First-principles data

crystal & case & functional & average N–W bond length over 2 bonds to the defect N [Å] \\
\hline
2H-WSe₂ & tantalum–nitrogen defect pair (Ta_W–N_Se), 2H structure with measured lattice constants, Cs-symmetric defect in charge state 0 & DFT-PBEsol & 1.989 \\